Calculations on MoRuIrO6 (P3m1) (-2.4% biaxial strain in the (0001) plane) with DFT-PBEsol yield a strain perpendicular to the (0001) plane of 3.180 %. Calculations on Sr2Pd3Sb4 (#115) (on the lattice of Sr2Ni3Sb4) with WC yield a density of electronic states g(E) within roughly 0.2 eV on either side of the Fermi level of 0.353 states/eV per atom. With DFT-HSE06, we obtain for CaNaAuGeS4 (#5) (-4.5% biaxial strain in the (010) plane) (remark: doubtful: two programs disagree under PBEsol) a strain-induced change in total energy of 26.04 meV/atom. With PET-OMat-S (machine-learned potential), we obtain for Ca2Pt2Li (#71) a VRH shear modulus G of 29.77 GPa, an E_Hill of 77.58 GPa, a ν_VRH of 0.303, a polycrystalline longitudinal sound velocity of 3.748 km/s, a v_t (polycrystal) of 1.993 km/s and a Debye characteristic temperature from elastic data of 239.8 K. Calculations on Ba2CoZnO2S2 (P3m1) (+3.6% biaxial strain in the (0001) plane) with LAK yield a maximum atom-resolved spin moment of 2.558 μB. Calculations on ZrScGa4 (#191) with DFT (LDA) (remark: doubtful: it includes the strain energy of another functional's geometry) yield a ΔH_f of -0.58 eV/atom. With DFT-PBEsol, we obtain for Hf2Zr2C3O (#166) (at 10 GPa) a computed VBM–CBM gap of 0.00 eV. Calculations on CoNi2Al (P4/mmm) with PET-OMat-S (machine-learned potential) yield an atomic volume of 11.3 Å³/atom.